Calculated properties

crystal & case & method & shortest Mo-Al distance from the solute [Å] & shortest Mo-Ni distance from the solute [Å] & Hirshfeld magnetic moment of the Mo solute [μB] & Voronoi volume of the Mo solute [Å³] \\
\hline
substitutional Mo at the Ni site of the Σ5 (310)[001] symmetric tilt grain boundary in CsCl-type NiAl & most favorable segregation site, 1 solute per 0.78 nm² & DFT-r2SCAN & 2.62 & 2.83 & 0.00 & 14.4 \\